DFT results

Formula; Symmetry; System; Method; Remark; net spin moment [Bohr magnetons per atom]
cesium copper trichloride; P63/mmc; -; DFT (PBEsol); doubtful; 0.20
MgV3Mn4O12; R-3; -; DFT (r2SCAN); -; 1.05
vanadium dioxide; I4/m; -; PBE+D2; -; 0.33
La2CoSnO6; Fm-3m; at 10 GPa; hybrid DFT (HSE06); -; 0.09